DFT results

Crystal  Space group  Method  Formation energy [eV/atom]  experiment
CaFeIn3O4 (calcium iron indium oxide)  Cm  r2SCAN  -1.69  -
NiPtS2 (nickel platinum sulfide)  P4_1  r²SCAN+rVV10  -0.49  -
Pb3O2  R-3m  r²SCAN+rVV10  -0.74  -
CsFe12Si16O48  P2  r²SCAN+U+rVV10  -2.53  -
CuNiCoFeO4  P21/m  r²SCAN+U  -1.24  -
Fe2PdAg intermetallic  P4/nmm  r2SCAN  -0.07  -
Mn2PdPt intermetallic  Cmmm  r2SCAN  -0.67  -
BiCoGeO5  P-1  r²SCAN+U+rVV10  -1.47  -
ScS2 (scandium sulfide)  Pnma  r2SCAN  -1.67  -
Mo3C2 (molybdenum carbide)  R-3c  r2SCAN  -0.07  Mo3C2 (phase not stated): formation enthalpy = -0.133 eV/atom
CuGe2Sb2  Pm  r²SCAN+rVV10  0.06  -
AlCr2TiN4 (aluminum chromium titanium nitride)  Imma  r2SCAN  -1.21  -
Na2FeAlMo2O10  P1  r²SCAN+U  -2.17  -
ZrSn2Se6  R-3m  r²SCAN+rVV10  -0.82  -
Lu2Fe4GeSiC2  Amm2  r2SCAN  -0.41  -
LaGaWO6 (lanthanum gallium tungsten oxide)  P2_1/c  r2SCAN  -2.59  -